Calculated properties

When CaPb4Se5 (R-3m) is calculated with AMSET without the carriers' screening of phonons (r2SCAN's bands fitted to HSE06's, with spin-orbit coupling), the mobility of holes at 600 K by AMSET is 74 cm²/(V s), the peak power factor with holes at 600 K by AMSET is 2.5 μW/(cm K²), the Seebeck coefficient with 10¹⁹ holes per cm³ at 600 K by AMSET is 162 μV/K, the peak figure of merit with holes at 600 K for an assumed lattice is 0.14, the mobility of holes at 600 K by AMSET along the second-best axis is 95 cm²/(V s) and the rate at which polar phonons scatter holes in the pure crystal at 600 K is 129.1 per ps.
We ran r2SCAN+rVV10 on Li4Ca(O2)3 (P-6c2) and found that its density is 2.39 g/cm³, its energy above competing phases is 118 meV/atom and its cohesive energy is 3.97 eV/atom.
When Zn2Te7O16 (C2) is calculated with HSE06, the theoretical least direct gap is 4.43 eV, the theoretical band gap with spin-orbit coupling is 4.28 eV, the density is 4.99 g/cm³ and the energy above competing phases is 66 meV/atom.
We ran r2SCAN+rVV10 on Y3Pd7Au2 (P4/mmm) and found that its volume is 17.3 Å³/atom.
When the Lu3BiMo2O12 (221) surface (C2) is calculated with r2SCAN+U, the surface energy is 0.83 J/m2.
When Sc7O8 (Fm-3m) is calculated with r²SCAN, the phonon-limited resistivity at 300 K is 33.5 μΩ cm.
We ran r2SCAN+U on CuO (copper monoxide) (P42/mmc) (temperature: 300) and found that its share of the heat-carrying phonons' scattering that is by four-phonon collisions at 300 K by the Boltzmann equation in r2SCAN+U is 9.0 %, its free path beyond which half of the heat is carried at 300 K by the Boltzmann equation in r2SCAN+U is 83.2 nm and its rise in the lattice thermal conductivity in r2SCAN+U at 300 K with one isotope of each element is 3.0 %.
When the MgGa2SiAs4 (103) surface (I-42m) is calculated with r2SCAN+rVV10, the surface energy is 0.93 J/m2.
When the (001) face of ZrTe3 (zirconium tritelluride) (P21/m) is calculated with r2SCAN+D4, the work function is 4.97 eV.
When Ta (elemental tantalum) (P6/mmm) is calculated with r²SCAN (remark: the magnetic order is undecided), the largest atomic moment is 0.07 μB, the magnetisation is 0.02 T, the size of the spin polarisation at Fermi level is 6 % and the lead of parallel spins over the best other order is 0.2 meV per magnetic atom.
We ran G0W0 from r2SCAN, before the exciton on CsRbMgGeTe4 (C2) and found that its theoretical band gap by G0W0, before the exciton is 2.61 eV.
When the Li2Ag (20-21) surface (P6/mmm) is calculated with PBEsol, the surface energy is 0.68 J/m2.